Within PET-OMat-S (machine-learned potential), In2ScPd3 in P4/mmm is found to have an energy of formation of -0.67 eV/atom. RbNa2P in R3m was studied in DFT-PBEsol (remark: without LO-TO splitting), where its top optical phonon equals 230 cm-1. Within DFT-r2SCAN, Y5O in R-3m is found to have a density of states within about 0.2 eV of the Fermi level of 0.892 states/eV per atom, a shear modulus (Hill average) of 25.01 GPa, a Young's modulus (Hill average) of 64.80 GPa, an elastic constant C11 of 107.0 GPa, an elastic constant C12 of 33.53 GPa and an elastic constant C13 of 19.94 GPa. CsScSSe in R3m was studied in DFT-r2SCAN, where its volume equals 27.7 Å³/atom.